Au2WS4 (space group I-42m) by r2SCAN+rVV10 → density 7.186 g/cc, average nearest-neighbour interatomic distance 2.322 Å, a-axis lattice constant 5.736 Å, c-axis lattice parameter 9.918 Å, mean bond length between the Au site and its 4 nearest neighbours 2.479 Å
Ga3AlP2Sb2 (space group No. 156) by r2SCAN → density 4.603 g/cc, average nearest-neighbour interatomic distance 2.444 Å, a-axis lattice constant 4.084 Å, c-axis lattice parameter 13.53 Å, mean bond length between the Sb site and its 4 nearest neighbours 2.595 Å
HfNi6Ga (space group P4/mmm) by r2SCAN → density 10.55 g/cc, average nearest-neighbour interatomic distance 2.504 Å, a-axis lattice constant 3.657 Å, c-axis lattice parameter 7.063 Å, mean bond length between the Ga site and its 12 nearest neighbours 2.513 Å
Ce3Tl3Se2STe3 (space group No. 8) by PBEsol → density 7.031 g/cc, average nearest-neighbour interatomic distance 3.033 Å, a-axis lattice constant 7.516 Å, unit-cell edge length b 13.02 Å, c-axis lattice parameter 8.151 Å, angle between the a and c axes of the conventional cell 107.9 °